Computed values

r²SCAN+rVV10 predicts that monoclinic Ag2IF·H2O [P21] has a K/μ of 3.58, a v_l of 2.93 km/s, a transverse wave speed c_T of 1.32 km/s, a mean sound velocity v_m of 1.49 km/s, a Debye characteristic temperature of 178 K and an amorphous limit of the lattice thermal conductivity of 0.50 W m⁻¹ K⁻¹.
r²SCAN+rVV10 gives monoclinic C7H4FO5PZn2 [P21/c] an electron effective mass m_e* along the a direction of 4.5 m0 and a conduction-band effective mass along b of 21 m0.
r2SCAN gives ScRhTe [F-43m] a m_e* of 0.57 m0.
r²SCAN+U gives tetragonal TaMnBa2O6 [I4/mmm] a computed smallest direct gap of 1.36 eV and a computed electronic band gap E_g with SOC included of 1.04 eV.
r2SCAN gives trigonal GaCaTeO6 [P-31c] an absolute local spin moment on O including SOC of 0.16 μB and a total spin magnetization with SOC of 1.00 μB per formula unit.
r2SCAN predicts that La2Pt3Ge [Pmm2] has a modulus of rigidity of 18.5 GPa, a Young's modulus of 52.6 GPa, a Poisson ratio (ν) of 0.42, a density ρ of 11.4 g/cm³, an inverse volume compressibility of 99.6 GPa and a universal anisotropy of 3.8.
r²SCAN+U gives rhombohedral Ni4MgO8 [R-3m] a modulus of rigidity of 73.6 GPa, a Young's modulus of 183 GPa, a Poisson ratio (ν) of 0.24, a density ρ of 4.76 g/cm³, an inverse volume compressibility of 106 GPa and a universal anisotropy of 1.3.
r2SCAN predicts that tetragonal NiTiZr [P4/nmm] has an absorption cross section per particle volume (C_abs/V) for a small sphere immersed in water, 400 to 700 nm of 11 μm²/μm³ and an absorption cross section per particle volume (C_abs/V) for a small sphere immersed in water, 700 to 1350 nm of 3.7 μm²/μm³.
r²SCAN shifted to the HSE06 gap gives GaRuSbO6 [P42nm] a computed onset energy in excess of the band gap E_g of 0.36 eV, a lowest photon energy with direct absorption coefficient α_dir ≥ 10 μm⁻¹ of 3.29 eV, a direct contribution to the absorption coefficient at 589 nm of 0.00 per μm and a theoretical maximum power conversion efficiency of a 0.5 μm thick solar cell from direct absorption of 8.7 %.
r2SCAN gives hexagonal Al3RhGd3Ge2 [P-62m] a mean Bader charge on gadolinium atoms of 1.44 e, a mean Bader charge on rhodium atoms of -3.22 e, a mean Bader charge on aluminum atoms of 1.01 e and a mean Bader charge on germanium atoms of -2.06 e.
r2SCAN gives rhombohedral InBi3Ag4S8 [R-3m] a volume per atom of 21.7 Å³ per atom.
r²SCAN+rVV10 predicts that monoclinic C10H10Br4 [P21/c] has a closest C–H contact distance of 1.08 Å, a minimum C–C interatomic distance of 1.39 Å and a closest C–Br contact distance of 1.99 Å.
r2SCAN predicts that tetragonal Al2Ir3Nb [P4/mmm] has a volume per atom of 14.2 Å³ per atom.
r2SCAN gives tetragonal ZnRh2Ti [P4/mmm] a zz component of the Ti electric-field-gradient tensor in its principal axis system of -0.96 ×10²¹ V/m², an electric field gradient asymmetry η at the titanium nucleus of 0.00, a Ti quadrupolar coupling constant C_Q (absolute value) of 5.73 MHz, a highest NQR transition frequency for Ti of 1.23 MHz, a zz component of the Rh electric-field-gradient tensor in its principal axis system of -7.35 ×10²¹ V/m² and an electric field gradient asymmetry η at the rhodium nucleus of 0.40.
r²SCAN+rVV10 predicts that monoclinic NpLiKCl5 [C2/c] has a formation enthalpy of -2.31 eV per atom.
r2SCAN predicts that hexagonal Zr5Ge4 [P63/mcm] has an absorption cross section per particle volume (C_abs/V) for a small sphere immersed in water, 400 to 700 nm of 13 μm²/μm³ and an absorption cross section per particle volume (C_abs/V) for a small sphere immersed in water, 700 to 1350 nm of 4.9 μm²/μm³.
r2SCAN gives tetragonal InPt7Sb2 [I4/mmm] a formation enthalpy of -0.38 eV per atom.
HSE06 gives rhombohedral K7TaS6O24 [R-3] a computed energy band gap of 5.32 eV.
r2SCAN gives tetragonal In2TiMg [P4/mmm] a formation enthalpy of -0.15 eV per atom.
r²SCAN+U shifted to the HSE06 gap predicts that rhombohedral CaTiMoP3O12 [R3c] has a static index of refraction (electronic only) of 1.88, an ε_∞ of 3.54, a n(589 nm) of 1.63, a double refraction at long wavelengths of 0.114, a birefringence value (Δn) at λ = 589 nm of 0.529 and a lowest photon energy with direct absorption coefficient α_dir ≥ 1 μm⁻¹ of 1.47 eV.
r2SCAN predicts that orthorhombic Pt3Rh3Nb2 [Pmmm] has a number of electrons in occupied 4d states per Nb atom of 4.0, a centre of gravity of the occupied Nb 4d states with respect to the Fermi energy of -3.75 eV, a number of electrons in occupied 4d states per Rh atom of 8.2, a centre of gravity of the occupied Rh 4d states with respect to the Fermi energy of -3.07 eV, a number of electrons in occupied 5d states per Pt atom of 8.8 and a centre of gravity of the occupied Pt 5d states with respect to the Fermi energy of -4.18 eV.
r²SCAN+rVV10 predicts that orthorhombic AlK2RbP2 [Ibam] has a mean Bader charge on rubidium atoms of 0.71 e, a mean Bader charge on potassium atoms of 0.75 e, a mean Bader charge on aluminum atoms of 2.06 e and a mean Bader charge on phosphorus atoms of -2.14 e.
r2SCAN gives rhombohedral Al6NiLa2Si4 [R-3m] an electronic DOS at the Fermi energy of 0.22 per eV per atom.
r2SCAN predicts that LiVCoGa [F-43m] has a m_e* of 0.77 m0.